DFT results

## SnSi3C2Ge2 (space group Pmm2)
r²SCAN results
lowest optical phonon at the zone centre (negative if imaginary): 56.25 cm⁻¹

## CsO4I (space group F-43m)
SevenNet-l3i5 (machine-learned potential) results
lowest optical phonon at the zone centre (negative if imaginary): -94.90 cm⁻¹

## NbPt2 (space group I4/mmm)
HSEsol results
lowest optical phonon at the zone centre (negative if imaginary): 119.1 cm⁻¹

## LiAuH2 (space group R-3m), -3% uniaxial strain along [11-20], other dimensions held
PBEsol+D3 results
lowest optical phonon at the zone centre (negative if imaginary): 266.1 cm⁻¹

## ZnTa2O6 (space group C2/m), keeping the CdTa2O6 lattice
r²SCAN+D3(BJ) results
lowest optical phonon at the zone centre (negative if imaginary): -114.7 cm⁻¹
mean electronic relative permittivity: 4.153
long-wavelength refractive index (mean over directions): 2.038

## F (space group I4/m), under 2 GPa pressure
r²SCAN+D3(BJ) results
lowest optical phonon at the zone centre (negative if imaginary): -92.53 cm⁻¹

## SrThBr6 (space group C2/m)
PET-MAD-S 1.6+D3(BJ) (machine-learned potential) results
lowest optical phonon at the zone centre (negative if imaginary): 31.08 cm⁻¹

## VAs (space group I4_1md)
PET-OMAD-S (machine-learned potential) results
lowest optical phonon at the zone centre (negative if imaginary): 163.8 cm⁻¹

## CsGaGeSeS3 (space group P1)
PET-OMat-S+D3(BJ) (machine-learned potential) results
lowest optical phonon at the zone centre (negative if imaginary): 39.21 cm⁻¹

## CdGa4P4Se (space group R3m)
r²SCAN results
lowest optical phonon at the zone centre (negative if imaginary): 37.35 cm⁻¹
mean electronic relative permittivity: 9.026
long-wavelength refractive index (mean over directions): 3.004

## SrIrCuZn (space group R3m)
HSE06 results
lowest optical phonon at the zone centre (negative if imaginary): 65.80 cm⁻¹

## TaNb2 (space group Cmmm)
r²SCAN results
lowest optical phonon at the zone centre (negative if imaginary): 93.34 cm⁻¹

## Cd3MgSe2Te2 (space group P3m1)
PET-OMat-S (machine-learned potential) results
lowest optical phonon at the zone centre (negative if imaginary): 26.75 cm⁻¹
mean lattice thermal conductivity at 300 K: 4.054 W/(m K)
lattice thermal conductivity across the c axis at 300 K: 4.168 W/(m K)
lattice thermal conductivity along the c axis at 300 K: 3.824 W/(m K)
mean lattice thermal conductivity at 300 K with a single isotope of each element: 4.120 W/(m K)

## InAl3N3P (space group Pm)
SevenNet-0 (machine-learned potential) results
lowest optical phonon at the zone centre (negative if imaginary): 92.13 cm⁻¹

## MgHgSe2 (space group P-4m2), ε_biax = +3.6% in the (001) plane, all other strains zero
GGA-PBEsol results
lowest optical phonon at the zone centre (negative if imaginary): 44.75 cm⁻¹

## Ge4Si3C (space group P3m1)
r²SCAN results
lowest optical phonon at the zone centre (negative if imaginary): 68.89 cm⁻¹

## Ta5Pt (space group C2/m), biaxially strained by -0.75% in the (100) plane
r²SCAN results
lowest optical phonon at the zone centre (negative if imaginary): 102.0 cm⁻¹

## Nb7Au (space group P4/mmm), under 4 GPa pressure
r²SCAN results
lowest optical phonon at the zone centre (negative if imaginary): 96.69 cm⁻¹

## Ba2MgAl7 (space group P-4m2)
GGA-PBEsol results
lowest optical phonon at the zone centre (negative if imaginary): 67.85 cm⁻¹
resistivity from phonons at 300 K (in the basal plane): 18.71 μΩ cm
resistivity from phonons at 300 K (along c): 85.89 μΩ cm
electron-phonon coupling constant λ: 0.258
electrons' mean free path at 300 K: 12.69 nm

## CSi3 (space group R-3m)
r²SCAN results
lowest optical phonon at the zone centre (negative if imaginary): 108.5 cm⁻¹

## Ni2AuCd (space group P4/mmm)
GGA-PBEsol results
lowest optical phonon at the zone centre (negative if imaginary): 87.17 cm⁻¹

## NaAuF6 (space group R-3m), under 1.5 GPa pressure
HSE06 results
lowest optical phonon at the zone centre (negative if imaginary): -58.36 cm⁻¹

## Zn2GaAl (space group C2/m), at 4 GPa
r²SCAN results
lowest optical phonon at the zone centre (negative if imaginary): 78.81 cm⁻¹

## Pb4Mg2S3Se3 (space group C2/m), on the lattice of Pb4Cd2S3Se3
r²SCAN results
lowest optical phonon at the zone centre (negative if imaginary): -102.8 cm⁻¹

## Mg4SeTe3 (space group I-42m), biaxially strained by +0.8% in the (001) plane
r²SCAN results
lowest optical phonon at the zone centre (negative if imaginary): 64.59 cm⁻¹
mean electronic relative permittivity: 4.827
long-wavelength refractive index (mean over directions): 2.197
birefringence (extraordinary less ordinary index): -0.003

## TiNb2Mn3 (space group P4/mmm), +1% strain along [100], no Poisson relaxation
SevenNet-l3i5 (machine-learned potential) results
lowest optical phonon at the zone centre (negative if imaginary): 78.53 cm⁻¹

## MnGaAl2 (space group I4/mmm)
LDA results
lowest optical phonon at the zone centre (negative if imaginary): 174.4 cm⁻¹

## FrNa2AsSe4 (space group I-42m)
r²SCAN+D3(BJ) results
lowest optical phonon at the zone centre (negative if imaginary): 26.09 cm⁻¹
mean electronic relative permittivity: 4.199
long-wavelength refractive index (mean over directions): 2.049

## CaZnSn (space group P63mc)
LDA results
lowest optical phonon at the zone centre (negative if imaginary): 92.27 cm⁻¹

## Sr2AlNbO6 (space group I4/m)
r²SCAN results
remark: doubtful
lowest optical phonon at the zone centre (negative if imaginary): 58.90 cm⁻¹

## TiCl4 (space group I-42m)
PET-OMAD-S+D3(BJ) (machine-learned potential) results
lowest optical phonon at the zone centre (negative if imaginary): 65.12 cm⁻¹

## InAlSTe (space group Pm)
GGA-PBEsol results
lowest optical phonon at the zone centre (negative if imaginary): 38.18 cm⁻¹
mean electronic relative permittivity: 13.40
long-wavelength refractive index (mean over directions): 3.661